Calculated properties

According to rev-vdW-DF2, WMoS2Se2 (Pm) (remark: doubtful) has an average electron effective mass of 0.57 m_e.

At the GLLB-SC level, BTO (Amm2, no. 38) (biaxial ε∥ = -1.5%, (010) plane) shows an average electron effective mass of 0.86 m_e. As measured, BaTiO3 (P4mm) has an electron mass of 6.5 m_e (n-type).

At the r²SCAN level, GaAlB2N4 (Cm) (-3% biaxial strain in the (100) plane) shows an average electron effective mass of 0.62 m_e.

At the r2SCAN+D3(BJ) level, PbZn₅S₃Se₃ (P3m1, no. 156) shows an average electron effective mass of 0.89 m_e.

According to r²SCAN, Y₃Sc₂In₃N₈ (yttrium scandium indium nitride) (Cm, no. 8) has an average electron effective mass of 0.42 m_e.

At the r2SCAN+D3(BJ) level, AgAlPCl (R3m, no. 160) shows an average electron effective mass of 0.23 m_e.

At the GGA-PBE level, Sr2ZrSnO6 (C2/m) (+1.5% biaxial strain in the (001) plane, other dimensions held) shows an average electron effective mass of 0.48 m_e.

According to AM05, Cs4TiSnCl12 (P4/mmm) has an average electron effective mass of 3.33 m_e.

According to GGA-PBEsol, Li2RhInO4 (P-3m1) (remark: doubtful) has an average electron effective mass of 0.61 m_e.

According to GLLB-SC, Ga₃PAs₂ (Cm, no. 8) (+2.4% uniaxial deformation along [001], cell otherwise fixed) has an average electron effective mass of 0.05 m_e.

According to LDA, ordered Sn₀.₅Si₀.₅C (P3m1, no. 156) (+3% uniaxial strain parallel to [11̄00]) has an average electron effective mass of 0.38 m_e.

According to GLLB-SC, ordered In₀.₅Al₀.₅Se₀.₅Te₀.₅ (P3m1, no. 156) (biaxial ε∥ = +0.8%, (0001) plane) has an average electron effective mass of 0.16 m_e.

At the SCAN level, CdZn4S5 (R3m) shows an average electron effective mass of 0.19 m_e.

According to WC, ordered InCl₀.₅I₀.₅ (Amm2, no. 38) has an average electron effective mass of 0.26 m_e.

According to GGA-PBE, ordered Zr₀.₅Hf₀.₅O₂ (P4̄m2, no. 115) has an average electron effective mass of 0.84 m_e.

At the GGA-PBEsol level, ordered In₀.₅Ga₀.₃₇₅Al₀.₁₂₅N (P4̄, no. 81) (biaxial ε∥ = +1%, (001) plane) shows an average electron effective mass of 0.08 m_e.

According to PBE+rVV10L, h-BN (P63/mmc) has an average electron effective mass of 0.60 m_e.

According to LDA, MgGeZnO3 (P3m1) has an average electron effective mass of 1.43 m_e.

At the rVV10 level, YNbO4 (P-4m2) (at 6 GPa) (remark: doubtful) shows an average electron effective mass of 0.62 m_e.

At the LAK level, YSc₅N₆ (yttrium scandium nitride) (P2/m, no. 10) (remark: doubtful) shows an average electron effective mass of 0.24 m_e.

According to LDA, ordered Hf₀.₅Zr₀.₂₅Ti₀.₂₅O₂ (P4̄2m, no. 111) (+1.5% uniaxial strain parallel to [100]) (remark: doubtful) has an average electron effective mass of 2.09 m_e.

According to GLLB-SC, ordered Cd₀.₂₅Zn₀.₇₅Te (Cm, no. 8) (biaxial ε∥ = -0.75%, (001) plane) has an average electron effective mass of 0.10 m_e.

According to GGA-PBEsol, LaYAl₂O₆ (lanthanum yttrium aluminum oxide) (Imm2, no. 44) has an average electron effective mass of 0.79 m_e.

At the GGA-PBEsol level, lithium manganese(III) oxide (Fddd, no. 70) ((001)-plane biaxial strain: -2.25%, cell clamped out of plane) (remark: doubtful) shows an average electron effective mass of 1.62 m_e.